formula & symmetry & system & functional & remark & result \\
\hline
monoclinic HfO2 & P21/c & C on O's site next to Si on Hf's site, charge +2, on the O site with 3 Hf at 2.04 to 2.14 Å & r²SCAN & such values missed their lab check, which had only other elements; the frozen core may make Hf's shifts 10 to 20% too large & initial-state Hf 4f core-level binding energy shift relative to the pristine crystal for an atom 2.7 Å from the defect center 0.23 eV; initial-state Hf 4f core-level binding energy shift relative to the pristine crystal for an atom 3.4 Å from the defect center 0.62 eV \\
HfZrO$_4$ & Pc, monoclinic & F$_{\mathrm{O}}$-Ga$_{\mathrm{Hf}}$ pair, 0 charge state, polar o-phase, Hf and Zr ordered on alternate (001) planes, O site with O–Hf = 2.04–2.13 Å (×2) and O–Zr = 2.17 Å (×1) & r²SCAN & such values missed their lab check, which had only other elements; the frozen core may make Hf's shifts 10 to 20% too large & initial-state Hf 4f core-level binding energy shift relative to the pristine crystal for an atom 2.9 Å from the defect center 0.22 eV; initial-state Hf 4f core-level binding energy shift relative to the pristine crystal for an atom 4.6 Å from the defect center -0.22 eV \\